r²SCAN predicts that WFeIr2 (Cmcm) has a magnetic moment of 0.0 μB/atom.

r²SCAN predicts that LiAl16Te8S16 (Cm) (remark: the magnetic order is undecided) has a magnetic moment of 0.0 μB/atom.

r²SCAN gives KW6Te8 (R-3) a magnetic moment of 0.0 μB/atom.

r²SCAN gives Co2SbTe2Se (P21/c) a magnetic moment of 0.2 μB/atom.

r²SCAN gives Ni3GaSi5 (C2/c) a magnetic moment of 0.0 μB/atom.

r2SCAN+U predicts that CaMgMnO4 (Pmc21) (remark: the magnetic order is undecided) has a magnetic moment of 0.4 μB/atom.

r²SCAN gives KYZrO4 (P-421m) a magnetic moment of 0.0 μB/atom.

r2SCANh predicts that Ag24PoS7Br8 (P-1) has a magnetic moment of 0.0 μB/atom.